DFT results

FE o-phase HfO₂ (Pca2_1) containing clusters of adjacent substitutional Y atoms (12.5% of cations) and compensating O vacancies (3.12% of O sites), no applied stress, Hf₂₈Y₄O₆₂ supercell, polarization reversed uniformly by way of the tetragonal phase
functional: DFT-PBEsol
Ps along c (ΔP/2): 41.7 μC cm⁻²

wurtzite AlN with O on 6.25% of the anion sites and compensating vacancies on 2.08% of the cation sites, (0001) film at +2% biaxial strain, Al47N45O3 cell, uniform polarization reversal through the layered hexagonal structure
functional: DFT-PBEsol
Ps along c (ΔP/2): 119.6 μC cm⁻²